Calculations on the reaction O-H* + SiH2I2 → O-SiHI2* + H2 at a full inhibitor layer of (dimethylamino)trimethylsilane (bound by SiMe3(NMe2) + H* → SiC3H9* + C2H7N; 2.8 per nm²), less one molecule per cell, on amorphous SiO2 with 4.1 OH per nm² (1.45 nm² cell) with r2SCAN+rVV10 (remark: an unconfirmed saddle; one patch of a glass that a learned potential made; the slab has a lower form) yield a reacting H–H distance in the transition state of 1.66 angstrom, a reacting Si-O distance at the transition state of 1.81 angstrom, a shortest reacting O–H distance at the TS (of 3) of 0.98 angstrom, a transition-state O···H separation, maximum of 3 reacting pairs of 3.04 angstrom and a reacting Si-H distance at the transition state of 1.52 angstrom.